Calculated properties

Compound; Space group; System; Method; Result
Ag₂InGaO₄; P-3m1, no. 164; 600 K; r²SCAN; "third- to second-order force ratio F3/F2 in percent at classical thermal displacements 26; percent of heat-carrying phonon scattering due to four-phonon processes 20; percentage contribution of tunneling to thermal conductivity 7"
lautite (CuAsS); -; 600 K; r²SCAN; "median mean free path (MFP) of heat-conducting phonons 70 nm; median velocity of the phonons responsible for heat conduction 2.4 km s⁻¹; median lifetime of heat-carrying phonons 22 ps"